Simulation summary

Ti4YLa3O14 (space group R-3m) by r2SCAN → linear pressure coefficient of E_g 13.4 meV/GPa, calculated band-gap deformation potential dE_g/d ln V -2.57 eV, calculated dE_g^dir/d ln V -2.57 eV, modulus of hydrostatic compression 192 GPa
triplite-type Co2(PO4)F (space group C2/c) by r2SCAN+U → linear pressure coefficient of E_g -6.1 meV/GPa, calculated band-gap deformation potential dE_g/d ln V 0.80 eV, calculated dE_g^dir/d ln V 0.72 eV, d(log moment)/d(log volume) 0.03, modulus of hydrostatic compression 132 GPa
Ba2La2NiTe2O12 (space group R-3) by r2SCAN+U → linear pressure coefficient of E_g 26.4 meV/GPa, calculated band-gap deformation potential dE_g/d ln V -2.82 eV, calculated dE_g^dir/d ln V -2.82 eV, d(log moment)/d(log volume) 0.02, modulus of hydrostatic compression 107 GPa
C14H10HgN6S2 (space group C2/c) by r2SCAN+rVV10 → linear pressure coefficient of E_g -76.0 meV/GPa, calculated band-gap deformation potential dE_g/d ln V 0.75 eV, calculated dE_g^dir/d ln V 0.56 eV, modulus of hydrostatic compression 9.9 GPa
CsV3O12Se2 (space group P63) by r2SCAN → linear pressure coefficient of E_g -0.1 meV/GPa, calculated band-gap deformation potential dE_g/d ln V 0.00 eV, calculated dE_g^dir/d ln V 0.00 eV, modulus of hydrostatic compression 34.1 GPa
Bi3InS6 (space group P21/m) by r2SCAN+rVV10 → linear pressure coefficient of E_g -34.9 meV/GPa, calculated band-gap deformation potential dE_g/d ln V 1.16 eV, modulus of hydrostatic compression 33.2 GPa
Cs2MnP2O7 (space group Pnma) by r2SCAN+U → linear pressure coefficient of E_g 36.5 meV/GPa, calculated band-gap deformation potential dE_g/d ln V -1.15 eV, calculated dE_g^dir/d ln V -1.16 eV, d(log moment)/d(log volume) 0.01, modulus of hydrostatic compression 31.4 GPa
monoclinic ScOF (space group P21/c) by r2SCAN → linear pressure coefficient of E_g 10.2 meV/GPa, calculated band-gap deformation potential dE_g/d ln V -1.58 eV, calculated dE_g^dir/d ln V -1.62 eV, modulus of hydrostatic compression 154 GPa
NbSr5N4F2 (space group Amm2) by r2SCAN → linear pressure coefficient of E_g 16.5 meV/GPa, calculated band-gap deformation potential dE_g/d ln V -1.09 eV, calculated dE_g^dir/d ln V 0.79 eV, d(log moment)/d(log volume) -0.03, modulus of hydrostatic compression 66.3 GPa
Au3Ho3Sb4 (space group I-43d) by r2SCAN (remark: 4f levels left out) → linear pressure coefficient of E_g -3.3 meV/GPa, calculated band-gap deformation potential dE_g/d ln V 0.29 eV, calculated dE_g^dir/d ln V -1.25 eV, modulus of hydrostatic compression 89.3 GPa
SnAlSbO6 (space group P-31c) by r2SCAN → linear pressure coefficient of E_g 53.0 meV/GPa, calculated band-gap deformation potential dE_g/d ln V -11.3 eV, calculated dE_g^dir/d ln V -11.1 eV, modulus of hydrostatic compression 212 GPa
Ba2H3Br (space group P-3m1) by r2SCAN → linear pressure coefficient of E_g -22.3 meV/GPa, calculated band-gap deformation potential dE_g/d ln V 0.70 eV, calculated dE_g^dir/d ln V -1.80 eV, modulus of hydrostatic compression 31.4 GPa